formula	system	theory	remark	lattice thermal conductivity at 300 K with a boundary scattering length of 20 nm [W/(m K)]	lattice thermal conductivity at 300 K with a boundary scattering length of 100 nm [W/(m K)]	lattice thermal conductivity at 300 K with a boundary scattering length of 1000 nm [W/(m K)]
GaN	B incorporated on the N sublattice, q = -1, spin 1/2, defects at 1×10²⁶ m⁻³, phonon-electron scattering omitted, mean over crystal directions	PBEsol (partly with r2SCAN force constants) + T-matrix and Boltzmann transport	the same calculation in r2SCAN missed its lab check on dopants that give free carriers; the defect's scattering is probably a little low; leaves out scattering by the defect's spin or reorientation; the change in the bonds probably reaches beyond the atoms calculated; from a small supercell, whose images affect the defect strongly	16.2	35.2	60.9